DFT results

a shorted capacitor of polar (Pca21) ZrO2 (111) between Ru(0001) electrodes, 6 cation planes thick, hcp Ru strained to fit the film, abrupt single-domain model, polarization counted from cubic fluorite, with 1/2 N added for each outermost cation at its top interface, polarized away from the top interface, at the interface that the polarization points away from by r²SCAN+rVV10 (remark: not checked against measurements) -> number of contacts from film N to electrode Ru, normalized by interface area 13.1 per nm², smallest interatomic separation between film-side N and electrode-side Ru 1.89 angstrom, mean contact distance d(N_film–Ru_electrode) 1.95 angstrom, number of contacts from film O to electrode Ru, normalized by interface area 8.8 per nm², smallest interatomic separation between film-side O and electrode-side Ru 2.18 angstrom, mean contact distance d(O_film–Ru_electrode) 2.24 angstrom